Simulation summary

compound & symmetry & system & method & mean in-plane tensile surface stress [N/m] \\
\hline
orthorhombic LiYbAs(101) surface & No. 62 & Li termination above As & DFT (r2SCAN) & 1.2 \\
tetragonal TlSn2Br5(101) surface & No. 140 & half a plane of Br termination above Br and Sn & r2SCAN+rVV10 & 0.1 \\
PdPS & Pbcn & (100) surface, ending in S over Pd & r2SCAN+rVV10 & 0.2 \\
orthorhombic Ca2Al3Si4(010) surface & No. 36 & Al termination above 2 Si & DFT (r2SCAN) & 0.2 \\
tetragonal Sr2Sb(001) surface & No. 139 & Sr termination above Sb & r2SCAN+rVV10 & 0.8 \\
C18H20N4NiO6 & P-1 & (-111) surface, ending in 2 H over 2 H and HO & r2SCAN+rVV10 & 0.1 \\
tetragonal CaGa2Al2(101) surface & No. 139 & half a plane of Ca termination above Al & DFT (r2SCAN) & 0.6 \\
Rb2UO2Cl4·2H2O & P-1 & (1-10) surface, ending in O over H & DFT (r2SCAN) & 0.0 \\
orthorhombic Ca2Cu2Ga(011) surface & No. 71 & Ca termination above Cu & DFT (r2SCAN) & 0.5 \\
cubic Ru2MnSn(110) surface & No. 225 & Ru2MnSn termination above Ru2MnSn & DFT (r2SCAN) & 2.9 \\
TiMn2 Laves phase(10-10) surface & - & Mn termination above 2 Ti & DFT (r2SCAN) & -0.7 \\
tetragonal SrNi2P2(001) surface & No. 139 & half a plane of Sr termination above P & DFT (r2SCAN) & 0.9 \\
orthorhombic Ho3Ag4Sn4(100) surface & No. 71 & Ho3Ag4Sn4 termination above Ho3Ag4Sn4 & DFT (r2SCAN) & 1.2 \\
rhombohedral Sr3Au2(10-10) surface & No. 148 & Sr2Au termination above Au & DFT (r2SCAN) & 0.3 \\
orthorhombic BaLaCuS3(101) surface & No. 62 & Ba termination above S, S and S & DFT (r2SCAN) & -0.1 \\
tetragonal protactinium(IV) chloride(112) surface & No. 141 & Cl termination above Cl and Pa & r2SCAN+rVV10 & 0.3 \\
trigonal Ti6O(2-1-11) surface & No. 162 & 3 Ti termination above O & DFT (r2SCAN) & 1.7 \\
Pd3In & Pm-3m & (111) surface, ending in Pd3In over Pd3In & DFT (r2SCAN) & 1.8 \\
SeS & Fddd & (010) surface, ending in S over 2 Se & r2SCAN+rVV10 & 0.0 \\
orthorhombic KBi2CuS4(100) surface & No. 36 & KBi2CuS4 termination above KBi2CuS4 & DFT (r2SCAN) & 0.0 \\
tetragonal LaRu2Al2B(101) surface & No. 123 & half a plane of RuB termination above Al & DFT (r2SCAN) & 0.7 \\
half-Heusler HfPdSn(100) surface & - & half a plane of Pd termination above HfSn & DFT (r2SCAN) & 1.9 \\
tetragonal Tm2MgGe2(100) surface & No. 127 & half a plane of Mg termination above Ge & DFT (r2SCAN) & 0.8 \\
B2 PdCu(110) surface & No. 221 & PdCu termination above PdCu & DFT (r2SCAN) & 1.8 \\
scheelite calcium wolframate(101) surface & - & CaO termination above O & DFT (r2SCAN) & 0.0 \\
orthorhombic ZrCrP(100) surface & No. 62 & Zr termination above Cr & DFT (r2SCAN) & 1.4 \\
AuIn2 & P21/m & (100) surface, ending in In over In and Au & DFT (r2SCAN) & -0.1 \\
cubic SrLaRh4(110) surface & No. 216 & half a plane of Rh termination above SrLaRh2 & DFT (r2SCAN) & 1.2 \\
tetragonal Nb5Ni4P4(100) surface & No. 87 & P termination above Nb & DFT (r2SCAN) & 3.0 \\
Ca2Pd3Al & R-3m & (0001) surface, ending in half a plane of Al over Ca & DFT (r2SCAN) & 1.9 \\
CrB-type strontium monosilicide(010) surface & - & Sr termination above Si & DFT (r2SCAN) & 0.9 \\
monoclinic K17Fe5O16(010) surface & No. 8 & K termination above K and O & r2SCAN+U & 0.5 \\